[binary-encounter-Bethe (BEB) theory on Hartree-Fock orbitals with an ωB97M-V threshold] gaseous TiMe2, name: dimethyltitanium (remark: not checked against measurements; Hartree-Fock's electronic state may differ from DFT's): total electron impact ionisation cross-section at 50 eV = 10.5 Å², total electron impact ionisation cross-section at 70 eV = 10.8 Å², total electron impact ionisation cross-section at 100 eV = 10.4 Å², total electron impact ionisation cross-section at 200 eV = 8.16 Å², total electron impact ionisation cross-section at 500 eV = 4.77 Å², total electron impact ionisation cross-section at 1000 eV = 2.89 Å²
[binary-encounter-Bethe (BEB) theory on Hartree-Fock orbitals with an ωB97M-V threshold] gaseous SiH2(nPr), name: dihydrido(propyl)silicon (remark: not checked against measurements): total electron impact ionisation cross-section at 50 eV = 11.9 Å², total electron impact ionisation cross-section at 70 eV = 12.3 Å², total electron impact ionisation cross-section at 100 eV = 11.8 Å², total electron impact ionisation cross-section at 200 eV = 9.03 Å², total electron impact ionisation cross-section at 500 eV = 5.16 Å², total electron impact ionisation cross-section at 1000 eV = 3.10 Å²
[binary-encounter-Bethe (BEB) theory on Hartree-Fock orbitals with an ωB97M-V threshold] gaseous FeI, name: iron monoiodide (remark: not checked against measurements; Hartree-Fock's electronic state may differ from DFT's; a ground state's spin is unsure): total electron impact ionisation cross-section at 50 eV = 9.44 Å², total electron impact ionisation cross-section at 70 eV = 9.20 Å², total electron impact ionisation cross-section at 100 eV = 8.44 Å², total electron impact ionisation cross-section at 200 eV = 6.35 Å², total electron impact ionisation cross-section at 500 eV = 3.69 Å², total electron impact ionisation cross-section at 1000 eV = 2.26 Å²
[binary-encounter-Bethe (BEB) theory on Hartree-Fock orbitals with an ωB97M-V threshold] gaseous Hf(NMe2)2, name: bis(dimethylamido)hafnium (remark: not checked against measurements; Hartree-Fock's electronic state may differ from DFT's): total electron impact ionisation cross-section at 50 eV = 20.4 Å², total electron impact ionisation cross-section at 70 eV = 21.1 Å², total electron impact ionisation cross-section at 100 eV = 20.2 Å², total electron impact ionisation cross-section at 200 eV = 15.8 Å², total electron impact ionisation cross-section at 500 eV = 9.20 Å², total electron impact ionisation cross-section at 1000 eV = 5.56 Å²
[binary-encounter-Bethe (BEB) theory on Hartree-Fock orbitals with an ωB97M-V threshold] gaseous Sn(SiH3), name: (silyl)tin (remark: not checked against measurements): total electron impact ionisation cross-section at 50 eV = 10.0 Å², total electron impact ionisation cross-section at 70 eV = 9.57 Å², total electron impact ionisation cross-section at 100 eV = 8.52 Å², total electron impact ionisation cross-section at 200 eV = 5.98 Å², total electron impact ionisation cross-section at 500 eV = 3.20 Å², total electron impact ionisation cross-section at 1000 eV = 1.86 Å²
[binary-encounter-Bethe (BEB) theory on Hartree-Fock orbitals with an ωB97M-V threshold] gaseous In(NEtMe)2, name: bis(ethylmethylamido)indium (remark: not checked against measurements; its ionization threshold is unsure): total electron impact ionisation cross-section at 50 eV = 23.4 Å², total electron impact ionisation cross-section at 70 eV = 25.0 Å², total electron impact ionisation cross-section at 100 eV = 24.4 Å², total electron impact ionisation cross-section at 200 eV = 19.6 Å², total electron impact ionisation cross-section at 500 eV = 11.7 Å², total electron impact ionisation cross-section at 1000 eV = 7.13 Å²
[binary-encounter-Bethe (BEB) theory on Hartree-Fock orbitals with an ωB97M-V threshold] gaseous Rh(NH2)2, name: diamidorhodium (remark: not checked against measurements; its ionization threshold is unsure; Hartree-Fock's electronic state may differ from DFT's): total electron impact ionisation cross-section at 50 eV = 9.92 Å², total electron impact ionisation cross-section at 70 eV = 10.6 Å², total electron impact ionisation cross-section at 100 eV = 10.5 Å², total electron impact ionisation cross-section at 200 eV = 8.65 Å², total electron impact ionisation cross-section at 500 eV = 5.26 Å², total electron impact ionisation cross-section at 1000 eV = 3.23 Å²
[binary-encounter-Bethe (BEB) theory on Hartree-Fock orbitals with an ωB97M-V threshold] gaseous Ni(allyl), name: (allyl)nickel (remark: not checked against measurements; its ionization threshold is unsure; Hartree-Fock's electronic state may differ from DFT's): total electron impact ionisation cross-section at 50 eV = 9.79 Å², total electron impact ionisation cross-section at 70 eV = 10.3 Å², total electron impact ionisation cross-section at 100 eV = 10.0 Å², total electron impact ionisation cross-section at 200 eV = 8.20 Å², total electron impact ionisation cross-section at 500 eV = 5.08 Å², total electron impact ionisation cross-section at 1000 eV = 3.18 Å²
[binary-encounter-Bethe (BEB) theory on Hartree-Fock orbitals with an ωB97M-V threshold] gaseous Mo(PhEt)(CO), name: carbonyl(ethylbenzene)molybdenum (remark: not checked against measurements; Hartree-Fock's electronic state may differ from DFT's): total electron impact ionisation cross-section at 50 eV = 26.4 Å², total electron impact ionisation cross-section at 70 eV = 27.7 Å², total electron impact ionisation cross-section at 100 eV = 26.9 Å², total electron impact ionisation cross-section at 200 eV = 21.3 Å², total electron impact ionisation cross-section at 500 eV = 12.5 Å², total electron impact ionisation cross-section at 1000 eV = 7.61 Å²
[binary-encounter-Bethe (BEB) theory on Hartree-Fock orbitals with an ωB97M-V threshold] gaseous Ta(NtBu)(NMe2)2, name: (tert-butylimido)bis(dimethylamido)tantalum (remark: not checked against measurements; Hartree-Fock's electronic state may differ from DFT's): total electron impact ionisation cross-section at 50 eV = 31.1 Å², total electron impact ionisation cross-section at 70 eV = 33.0 Å², total electron impact ionisation cross-section at 100 eV = 32.2 Å², total electron impact ionisation cross-section at 200 eV = 25.6 Å², total electron impact ionisation cross-section at 500 eV = 15.0 Å², total electron impact ionisation cross-section at 1000 eV = 9.10 Å²
[binary-encounter-Bethe (BEB) theory on Hartree-Fock orbitals with an ωB97M-V threshold] gaseous IrCp(C2Me2)(CO), name: (2-butyne)(carbonyl)(cyclopentadienyl)iridium (remark: not checked against measurements; Hartree-Fock's electronic state may differ from DFT's): total electron impact ionisation cross-section at 50 eV = 26.9 Å², total electron impact ionisation cross-section at 70 eV = 28.6 Å², total electron impact ionisation cross-section at 100 eV = 28.0 Å², total electron impact ionisation cross-section at 200 eV = 22.5 Å², total electron impact ionisation cross-section at 500 eV = 13.3 Å², total electron impact ionisation cross-section at 1000 eV = 8.13 Å²
[binary-encounter-Bethe (BEB) theory on Hartree-Fock orbitals with an ωB97M-V threshold] gaseous SiEt2, name: diethylsilicon (remark: not checked against measurements): total electron impact ionisation cross-section at 50 eV = 14.5 Å², total electron impact ionisation cross-section at 70 eV = 15.0 Å², total electron impact ionisation cross-section at 100 eV = 14.3 Å², total electron impact ionisation cross-section at 200 eV = 11.0 Å², total electron impact ionisation cross-section at 500 eV = 6.29 Å², total electron impact ionisation cross-section at 1000 eV = 3.77 Å²
[binary-encounter-Bethe (BEB) theory on Hartree-Fock orbitals with an ωB97M-V threshold] gaseous Ru(NH3), name: ammineruthenium (remark: not checked against measurements; Hartree-Fock's electronic state may differ from DFT's; a ground state's spin is unsure): total electron impact ionisation cross-section at 50 eV = 9.96 Å², total electron impact ionisation cross-section at 70 eV = 10.0 Å², total electron impact ionisation cross-section at 100 eV = 9.52 Å², total electron impact ionisation cross-section at 200 eV = 7.49 Å², total electron impact ionisation cross-section at 500 eV = 4.43 Å², total electron impact ionisation cross-section at 1000 eV = 2.70 Å²
[binary-encounter-Bethe (BEB) theory on Hartree-Fock orbitals with an ωB97M-V threshold] gaseous FeCpEt(CO), name: carbonyl(cyclopentadienyl)(ethyl)iron (remark: not checked against measurements; Hartree-Fock's electronic state may differ from DFT's; a ground state's spin is unsure): total electron impact ionisation cross-section at 50 eV = 19.8 Å², total electron impact ionisation cross-section at 70 eV = 21.4 Å², total electron impact ionisation cross-section at 100 eV = 21.4 Å², total electron impact ionisation cross-section at 200 eV = 17.8 Å², total electron impact ionisation cross-section at 500 eV = 10.9 Å², total electron impact ionisation cross-section at 1000 eV = 6.71 Å²
[binary-encounter-Bethe (BEB) theory on Hartree-Fock orbitals with an ωB97M-V threshold] gaseous Ru(MeCp)(NH2), name: amido(methylcyclopentadienyl)ruthenium (remark: not checked against measurements; Hartree-Fock's electronic state may differ from DFT's): total electron impact ionisation cross-section at 50 eV = 20.8 Å², total electron impact ionisation cross-section at 70 eV = 22.0 Å², total electron impact ionisation cross-section at 100 eV = 21.5 Å², total electron impact ionisation cross-section at 200 eV = 17.3 Å², total electron impact ionisation cross-section at 500 eV = 10.2 Å², total electron impact ionisation cross-section at 1000 eV = 6.21 Å²
[binary-encounter-Bethe (BEB) theory on Hartree-Fock orbitals with an ωB97M-V threshold] gaseous ScI2, name: scandium diiodide (remark: not checked against measurements; its ionization threshold is unsure; Hartree-Fock's electronic state may differ from DFT's; may be too high, from the shift of the highest orbital): total electron impact ionisation cross-section at 50 eV = 17.6 Å², total electron impact ionisation cross-section at 70 eV = 16.8 Å², total electron impact ionisation cross-section at 100 eV = 15.1 Å², total electron impact ionisation cross-section at 200 eV = 10.8 Å², total electron impact ionisation cross-section at 500 eV = 5.92 Å², total electron impact ionisation cross-section at 1000 eV = 3.49 Å²